formula, space group, system, theory, remark, result
monoclinic Ag2AuGaF6(010) slab, "C2/m, monoclinic", t_film = 4.3 Å, HSE06, -, mean nearest-neighbour (NN) spacing 1.983 Å; film thickness (nucleus to nucleus) 2.877 Å; minimum distance between any two atoms 1.888 Å
tetragonal Ta2Al(001) slab, "I41/amd, tetragonal", t_film = 12.9 Å, r²SCAN, -, surface energy σ 2.3 J/m2
monoclinic BaSr3Mg2Si4O14, "Cm, monoclinic", -, HSE06, -, "energy of mixing ΔE_mix (reference states: Ba2MgSi2O7 and Sr2MgSi2O7, both in space group P-421m) 1.385 meV atom⁻¹"
Hf5Zn, P4/mmm, -, HSE06, -, D(E) averaged from about 0.4 eV below to about 0.4 eV above E_F 0.787 states/eV per atom
monoclinic HgZnS2(010) slab, "Cm, monoclinic", t_film = 9.8 Å, HSE06, -, mean nearest-neighbour (NN) spacing 2.363 Å; film thickness (nucleus to nucleus) 8.435 Å; minimum distance between any two atoms 2.270 Å
rhombohedral TiNi3Si8, "R-3m, rhombohedral", "Co_Ni center (site 2 of 2), on 1 of 12 sublattice sites", MS0, doubtful: it includes the strain energy of another functional's geometry, substitution energy E_sub -0.7 eV
hexagonal Mn6Co6WGe5, "P-62m, hexagonal", two solute atoms far from each other, PBEsol, -, D(E) averaged from about 0.4 eV below to about 0.4 eV above E_F 0.887 states/eV per atom; DOS spin polarization near E_F -16.80 %; highest spin moment of any atom 2.206 μ_B
Sc2CuSi3, Fmmm, "Pt substituting for Cu, 1 in 6", r2SCAN+SOC, -, substitution energy E_sub -1.4 eV
orthorhombic LaFeSi2(100) slab, "Cmcm, orthorhombic", t_film = 6.2 Å, PBEsol, -, surface energy σ 1.8 J/m2
monoclinic In6N2P3Sb, "Pm, monoclinic", -, r²SCAN, -, cell parameter a 5.686 Å; cell length b 3.985 Å; cell parameter along the c axis 12.25 Å
tetragonal Ta2Nb2CrN5(110) slab, "I4mm, tetragonal", t_film = 6.5 Å, PBEsol, not the ground state; doubtful: the cell's symmetry or starting geometry may have kept it from a lower structure, WF 3.1 eV
monoclinic Au6Ag2In, "C2/m, monoclinic", -, HSE06, doubtful, D(E) averaged from about 0.2 eV below to about 0.2 eV above E_F 0.203 states/eV per atom
orthorhombic Ti3Ir2NiInAl2, "Amm2, orthorhombic", -, TASK, -, D(E) averaged from about 0.2 eV below to about 0.2 eV above E_F 0.179 states/eV per atom
orthorhombic MoRhP, "Pnma, orthorhombic", "P_Rh^0 center, 24 atoms/cell", r2SCAN+SOC, -, D(E) averaged from about 0.4 eV below to about 0.4 eV above E_F 0.542 states/eV per atom
SbSe2, -, two-dimensional structure, PBEsol, -, cell parameter a 4.041 Å; cell length b 15.31 Å; geometric thickness (center to center of the outermost atoms) 3.172 Å
tetragonal MgZr4Cu(101) slab, "P4/mmm, tetragonal", t_film = 12.1 Å, r²SCAN, -, mean nearest-neighbour (NN) spacing 2.939 Å; film thickness (nucleus to nucleus) 11.10 Å; minimum distance between any two atoms 2.777 Å
monoclinic TiNbSi4(001) slab, "C2/m, monoclinic", t_film = 7.2 Å, PBEsol, -, D(E) averaged from about 0.2 eV below to about 0.2 eV above E_F 0.495 states/eV per atom
tetragonal Ag3AuIn8, "P422, tetragonal", -, HSE06, -, V/N 23 Å³ per atom
MgCdO2, Pmmn, -, PBEsol, -, V/N 11 Å³ per atom
FeSi-type TcSi, -, "Zn_Si center, on 1 of 16 sublattice sites", PBEsol, -, substitution energy E_sub 1.7 eV
Ca4La2As3O2, I4/mmm, -, PBEsol, -, B_0 69 GPa
cubic NiAlGe, "F-43m, cubic", "Co_Ni center, on 1 of 8 sublattice sites", MS-B86bl, doubtful: it includes the strain energy of another functional's geometry, substitution energy E_sub 0.5 eV
TiNb, P4/nmm, -, PET-OMat-S (machine-learned potential), -, ΔE_f 0.0 eV/atom
triclinic Ga6NP3As2, "P1, triclinic", -, vdW-DF3-opt2, -, theoretical HOMO-LUMO energy gap ΔE_HL 0.000 eV
Al5P4As, Cm, "neutral P-on-As antisite, 50-atom cell", PBEsol+D3(BJ), -, theoretical width of the largest electronic gap close to E_F 1.395 eV; theoretical HOMO-LUMO energy gap ΔE_HL 1.395 eV
Ca2MnN3, P-1, "(001) surface, 5.8 Å film", PBEsol, -, highest spin moment of any atom 0.615 μ_B
monoclinic CaNbVO6, "Cm, monoclinic", -, M06-HF, "doubtful: the cells may differ in a second way, such as a distortion that only some of them made, so their differences needn't come from the stated change", theoretical E_gap 11.2 eV
trigonal Co2AlSi2, "P-3m1, trigonal", -, HSE06, -, D(E) averaged from about 0.4 eV below to about 0.4 eV above E_F 0.232 states/eV per atom
monoclinic TiSnSe4, "P2/c, monoclinic", "two-dimensional structure, 2-layer stack", HSE06+D3, -, mean nearest-neighbour (NN) spacing 2.566 Å; geometric thickness (center to center of the outermost atoms) 9.372 Å; average layer-to-layer distance 6.307 Å
orthorhombic Ta14MoW, "Cmmm, orthorhombic", -, EAM (force field), -, B_0 201 GPa
Ba2Au5Ga, -, "(100) surface slab, thickness ≈ 10 Å, indices referred to the ordered cell", HSE06, -, theoretical E_gap 0.0 eV
monoclinic YSc5P6(010) slab, "C2/m, monoclinic", t_film = 16.9 Å, r²SCAN, -, surface energy σ 1.7 J/m2